Crystal; System; Functional; Quadrupole coupling eQVzz/h of ¹⁴N [MHz]; Net spin on the atom (in its Voronoi cell) [electrons]
β-Si3N4; C replacing N adjacent to Al replacing Si (C_N–Al_Si), charge +1, spin 1/2, on the N site with 3 Si at a mean 1.73 Å, about C1 symmetry, nucleus: N with 3 Si at 1.73 to 1.74 Å, 2.79 Å from the atom with the most spin; r²SCAN on HSE06 geometries; -1.96; 0.069